Computed values

r2SCAN meta-GGA gives Ni3AuSn2 [P63/mmc] a ΔE relative to the P6/mmm ordered structure (67% unlike pairs) of -55.60 meV/atom.